Simulation summary

[r²SCAN ΔSCF on r²SCAN+rVV10 geometries] hydroxylated monoclinic HfO2(-111) surface (2.3 terminal OH/nm², 2.3 bridging OH/nm²), surface Hf atom (bonded to 6 O and H, and to C of the adsorbate; 1.5 Å below the adsorbate-free surface's top heavy atom; one of 2 alike) beside intact adsorbed AlMe3, coverage 0.76 per nm² (remark: its lab check passed, but had no case like this; less sure for a transition metal in a compound): hafnium 4f7/2 core-electron binding energy shift (ΔCEBE) from the same level in the substrate = 0.02 eV, initial-state Hf 4f7/2 chemical shift referenced to the substrate signal = -0.02 eV, screening component of the substrate-referenced hafnium 4f7/2 binding-energy shift = 0.04 eV